Computed values

When double perovskite Ba$_2$InSbO$_6$ is calculated with r2SCAN meta-GGA, the formation energy is -2.41 eV/atom.
We ran r2SCAN meta-GGA on SiB$_6$S$_4$ in #164 and found that its formation energy is -0.33 eV/atom.
We ran r2SCAN meta-GGA on Th$_3$Ge$_2$ in #127 and found that its formation energy is -0.75 eV/atom.
When Na2HfS3 in C2/m is calculated with r2SCAN meta-GGA, the formation energy is -1.72 eV/atom.
When BiIrWO6 in P312 is calculated with r2SCAN meta-GGA, the formation energy is -1.53 eV/atom.
When YNiRuGe2 in I-4m2 is calculated with r2SCAN meta-GGA, the formation energy is -0.69 eV/atom.
We ran r²SCAN+D4 on TiNF in #109 and found that its formation energy is -2.40 eV/atom.
When DyGa$_3$ in #221 is calculated with r2SCAN meta-GGA, the formation energy is -0.55 eV/atom.